KCl, (110)-cut slab, thickness ≈ 9 Å, Cs substituted for the outermost K; DFT (PBEsol); ionization energy: 4.86 eV